Calculated properties

r²SCAN+U run on MgMn(CO3)2 (space group R-3), (10-11) surface, ending in half a plane of MgO2 over CO finished: E_surf = 0.91 J m⁻²
HSE06 run on monoclinic ZrO2, Ti_Zr center finished: ε(+/0) − E_v = 0.39 eV, donor ionization energy (+/0) = 4.82 eV, acceptor ionization energy (0/-) = 3.71 eV, E_c − ε(0/-) = 1.50 eV, ε(-/2-) − E_v = 5.11 eV, E_c − ε(-/2-) = 0.10 eV
r²SCAN run on Ti3AlN (space group Cmcm), (010) surface, ending in half a plane of Al over 2 Ti finished: E_surf = 2.32 J m⁻²
HSE06 run on zircon-type HfSiO4, (H_i + V_Hf) complex (remark: v_Hf(-4) may not be converged) finished: complex binding energy (V_Hf^4- + H_i^+ ⇌ (V_Hf-H_i)^3-, isolated defects minus complex) = 3.14 eV